DFT results

Crystal; Space group; Case; Theory; Remark; Result
theta-alumina; -; substitutional nitrogen on the oxygen site (NO), on the O site with 4 Al neighbours at a mean 1.93 Å, net spin 1 μB at charge 0 and 0 μB at charge -1, in a metastable form at charge 0; HISS; -; "mass-weighted lattice relaxation ΔQ between the 0 and -1 charge states 1.90 amu^½ Å; largest atomic displacement between the 0 and -1 charge states 0.20 angstrom"
diamond cubic silicon; -; zinc–nitrogen defect pair (ZnSi–NSi), net spin 1 μB at charge 0 and 0 μB at charge -1; DD-r²SCAN; -; "mass-weighted lattice relaxation ΔQ between the 0 and -1 charge states 2.80 amu^½ Å; largest atomic displacement between the 0 and -1 charge states 0.31 angstrom"
4H-silicon carbide; P6_3mc, hexagonal; sulfur–germanium defect pair (SC–GeSi), on the hexagonal site of C and the hexagonal site of Si, net spin 0 μB at charge +2 and 1 μB at charge +1; hybrid DFT (HSE06); the pair isn't bound at some charges; "mass-weighted lattice relaxation ΔQ between the +2 and +1 charge states 1.30 amu^½ Å; largest atomic displacement between the +2 and +1 charge states 0.20 angstrom"
baddeleyite-type hafnium oxide; -; hydrogen–silicon defect pair (H_{i}–Si_{Hf}), net spin 0 μB at charge +1 and 1 μB at charge 0; hybrid DFT (HSE06); one charge is never the lowest (negative U); "mass-weighted lattice relaxation ΔQ between the +1 and 0 charge states 5.16 amu^½ Å; largest atomic displacement between the +1 and 0 charge states 0.60 angstrom"
wurtzite gallium nitride; P6_3mc, hexagonal; gallium–phosphorus defect pair (Ga_{i}–P_{N}), net spin 0 μB at charge +3 and 1 μB at charge +2, in a metastable form at charge +2; HISS; one charge is never the lowest (negative U); "mass-weighted lattice relaxation ΔQ between the +3 and +2 charge states 2.11 amu^½ Å; largest atomic displacement between the +3 and +2 charge states 0.20 angstrom"
quartz (silica); P3_221, trigonal; vacancy–carbon defect pair (VO–CSi), net spin 0 μB at charge 0 and 1 μB at charge -1, in a metastable form at charge 0; HISS; it has rearranged away from the named sites; "mass-weighted lattice relaxation ΔQ between the 0 and -1 charge states 2.98 amu^½ Å; largest atomic displacement between the 0 and -1 charge states 0.30 angstrom"